Simulation summary

At the PBEsol on HSE06 geometries level, the Nb–In complex (NbHf–InHf) in baddeleyite-type HfO2 (charge +1, spin 1/2, about C1 symmetry, nucleus: In with 7 O at 2.09 to 2.34 Å, part of the defect, 2.21 Å from the atom with the most spin) (remark: the isotropic part lacks core polarization) shows a ¹¹⁵In isotropic hyperfine constant of -72.0 MHz and a b(¹¹⁵In) (A∥ = a + 2b) of -1.10 MHz. According to transition-state theory on HSE06-D3(BJ)//r2SCAN+rVV10, the reaction CH2* → CH* + H* (decomposition of an adsorbed fragment; the group's H moves to a surface Ge atom that is bonded to its site) bridging neighbouring atoms of two dimers in one row (Si and Si) on otherwise bare Si0.5Ge0.5(001)-2×1 surface, biaxially strained by −2.0% to match the in-plane lattice of Si (2.36 nm² supercell) (remark: r2SCAN+rVV10 missed its lab check on barriers; a state with two lone dangling bonds may have a lower, spin-polarized form; one random arrangement of the alloy; other bonds change too; the path was followed in a higher electronic state) has a log k (base 10, s⁻¹), 400 °C of -4.2, a log k (base 10, s⁻¹), 600 °C of -0.1, a log k (base 10, s⁻¹), 800 °C of 2.4 and a log k (base 10, s⁻¹), 1000 °C of 4.2. At the DFT-HSE06 level, a substitutional Ga impurity at the Zr site (GaZr) in monoclinic ZrO2 (overall spin moment 2 μB when the defect charge is +1, 1 μB when it is 0, metastable arrangement when it is 0) (remark: the same atoms are lower as another defect; from an extrapolated curve; such values missed their lab check) shows a ΔE_rel at q = +1, initial geometry q = 0 of 1.29 eV and a Huang–Rhys S of the final charge state +1 after a vertical transition at the geometry of charge state 0 of 40. At the DFT-r2SCAN level, Sb substituting for Cu at the Σ9 (221)[1-10] symmetric tilt grain boundary in fcc Cu (one Sb atom per 0.39 nm² of boundary, pulled along its normal at 0 K with the lateral lattice held, 80-site bicrystal 5.1 Å across at its narrowest with boundaries 12 Å apart) (remark: not checked against measurements) shows a gain in theoretical tensile strength over the clean boundary (negative if weakened) of -15.8 %. At the r2SCAN on r2SCAN+rVV10 geometries level, the reaction P=O + H2 → P(H)-OH of one molecule with one P=O bond in PSG with a 1:8 P:Si atomic ratio (modeled as Si32P4O74) (at one 1.45 Å bond chosen for a low-energy saddle point, where the P under attack has 4 O neighbours and the O of the double bond has 1 P) (remark: barely checked against measurements; the glass is a bond-switching model; other bonds change too; probably about 0.2 eV too low, to judge by coupled cluster on molecules; the highest of 2 saddles; a higher saddle may lie on the way) shows a saddle-point energy (isolated molecule + pristine glass taken as zero) of 1.76 eV and a transition-state energy above the molecule's lowest state beside the bond of 1.51 eV. According to r2SCAN ΔSCF on r2SCAN+rVV10 geometries, a C atom (bonded to 3 H and C; one of 4 alike) of intact adsorbed SiH2(NEt2)2 on distorted, bare (100) slab of cubic TaN (coverage = 0.65/nm2) (remark: not checked against measurements; the thin slab distorts; the surface is metastable, as it has a lower form; the slab is probably too thin, so it may be 0.4 eV off; the hole is probably overscreened in this small cell) has a core-level C 1s binding-energy shift (relative to C bonded to 3 H and C in gaseous SiH2(NEt2)2, after adding the adsorbate-free surface's work function) of -0.47 eV and a final-state (screening) part of the C 1s shift (relative to C bonded to 3 H and C in gaseous SiH2(NEt2)2, after adding the adsorbate-free surface's work function) of -1.44 eV. At the DFT-HSE06 level, V_O + S near the interface of a-Al2O3 on a-InGaZnO4 (5.1 Å into the a-Al2O3 from interface 1) (remark: one site in one model; a metastable level; the glass itself may hold the carrier; this method missed its lab check) shows an E_t − E_v (+3/+2), a-InGaZnO4 of 0.40 eV. At the DFT-r2SCAN level, an O atom (bonded to 1 In and 3 Zn; 2.94 Å from the defect) at an O vacancy with one H 4.1 Å away (charge -1; as H on metal; the missing O was bonded to 2 In and 2 Zn; the metals nearest to the vacant site are Zn at 1.6 Å, In at 1.8 Å, In at 2.5 Å, In at 3.1 Å and Zn at 3.3 Å) in a-In-Zn-O (cation ratio In:Zn = 1:1) (remark: such values missed their lab check; a learned potential made the glass; metals trap two of the electrons, and in HSE06 such forms are almost never as stable as charge +1) shows a C_Q (e²qQ/h) of ¹⁷O of 2.71 MHz and an electric-field-gradient (EFG) asymmetry η of 0.53. According to DFT-HSE06, a vacancy of In beside an adatom of H in free-standing monolayer InSe has a stable charge state at midgap Fermi level of 0.00 e, a q_max (stable charge states) of 2 e and a minimum stable charge state of 0.00 e. According to DFT-HSE06, interstitial Ni (Ni_i) diffusion in wurtzite ZnO (path: the lowest for long-range travel within one plane, charge +2) (remark: a rival form or path lies close; the supercell may bias an open shell's anisotropy; not checked against measurements) has a biaxial strain sensitivity of the activation energy for migration, (001) plane, tension positive of -44 meV/%, a minimum strain derivative of the migration barrier over orientations, uniaxial stress along [100] (tensile strain positive) of -32 meV/% and a maximum strain derivative of the migration barrier over orientations, uniaxial stress along [100] (tensile strain positive) of 10 meV/%. According to r2SCAN+rVV10, an unsupported (-111) nanosheet comprising 6 cationic layers of m-ZrO2 (P21/c) (adsorbate-free, 1 Mg substituted for Zr and 1 O removed per 44 Å² cell, Mg at the film center) (remark: not checked against measurements) has an E_sol, Mg from rock-salt MgO, monoclinic ZrO2 given off of 2.099 eV per Mg and a magnitude of the dopant-induced change in the vacuum potential step across the slab of 0.14 eV. According to RPBE, chlorine diffusion along the CSL heterointerface of Cu(111) and Ru(0001) (near-coincidence match 13:12, rotated through 16.1°, Ru layer strained in plane by -2.7% and -2.7%) (remark: the same calculation in r2SCAN missed its lab check; an idealized interface) has an activation energy for diffusion along [-101] (including any defect formation energy) of 1.35 eV, an activation energy for diffusion along [1-21] (including any defect formation energy) of 1.35 eV, an activation energy in the easiest direction minus the bulk value of 0.10 eV and an effective boundary activation energy with segregation, Q_gb + E_seg, minus the bulk activation energy (lowest-Q direction) of -0.31 eV.